β-brass (CuZn) (Pm-3m); r²SCAN+rVV10//rev-vdW-DF2 (remark: not checked against measurements; has imaginary modes); ΔfH at T = 298 K within the harmonic approximation -0.113 eV per atom
wet-chemical oxidation of SiGe by aqueous peracetic acid as modeled at the Ge-H bond of the Ge(SiH₃)F₂-H cluster, 3 further explicit waters, etchant at 1 mol/L, multistep oxidation; r²SCAN-D4/SMD//B3LYP-D4 (remark: this method missed its lab check; in ωB97M-V/SMD it lies below a neighboring minimum, so is no barrier from that side); ΔG‡(TS1) vs. separated reactants (Ge–O formation + H transfer, 25 °C) 18.2 kJ/mol
a-InGaO (In:Ga = 1:1), O atom (bonded to 3 In; to 3 In and 1 Ga without the defect; 3.04 Å from the defect) at an O vacancy holding one H (charge -1; as H on metal; the missing O was bonded to 4 In; nearest metals In at 2.1 Å, In at 2.3 Å, In at 2.3 Å, In at 2.6 Å and Ga at 3.1 Å); r²SCAN (remark: not checked against measurements; a learned potential made the glass; it may ionize in a larger cell; metals trap two of the electrons, and in HSE06 such forms are almost never as stable as charge +1; without the cell's charged background, about 0.2 eV higher per unit of positive charge; with the core hole its sign may differ); O 1s binding energy shift in the initial-state approximation, relative to the O mean in the pristine film -0.15 eV; O 1s binding energy shift in the initial-state approximation, relative to the same atom without the defect 0.01 eV
t-phase HfO₂ (space group P42/nmc), clamped to the polar phase's (111) plane at -3% biaxial strain, in its own lowest orientation; r²SCAN+rVV10 (remark: the tetragonal cell is distorted, and is tetragonal only on average); crystal volume per cation-sublattice site 34.62 Å³; in-plane film stress, averaged over the two in-plane directions (tensile > 0) 3.7 GPa
solid Rh2(C8H10F3N2)4 (C8H10F3N2 has SMILES CC(C)(C)c1cc(C(F)(F)F)[n-]n1), molecular crystal, space group I41/a, 2 formula units per primitive cell, an ordered model of a disordered crystal; rev-vdW-DF2; volumetric mass density 1.726 g/cm³; lattice constant a 19.165 Å; lattice constant c 10.168 Å
H loss from CH₂NH* to give CHNH* and H* on the Si-terminated (210) facet of HfSi (axis convention b < c < a); harmonic transition-state theory on r²SCAN+rVV10//rev-vdW-DF2 (remark: the same calculation in rev-vdW-DF2 missed its lab check on barriers); log10 kf(200 °C) in s⁻¹ 6.7; log10 kf(300 °C) in s⁻¹ 7.9; log10 kf(400 °C) in s⁻¹ 8.7; common logarithm of the rate constant of the back reaction in s⁻¹ per site, at 300 °C and unit coverages 8.8; log10 of the reactive sticking coefficient at 300 °C 0.0
silver cluster (n = 6) on a bare alpha-phase Al₂O₃(0001) substrate, lowest form found, unreacted with the surface; HSE06+D3(BJ)//r²SCAN+rVV10 (remark: the same calculation in r2SCAN+rVV10 missed its lab check; the flat form isn't level); Eb/n relative to isolated adatoms (positive = attractive) 1.33 eV; Eb = (E_slab + n E_atom − E_cluster/slab)/n 2.08 eV; dissociation energy into adsorbed 4-atom and 2-atom clusters 1.24 eV
AlMo₃ (Pm3̄n); PBEsol on rescaled r²SCAN geometries (remark: not checked against measurements); bulk Sharvin conductance per unit area in the [12̄1] direction at 300 K 0.506 ×10¹⁵ S/m²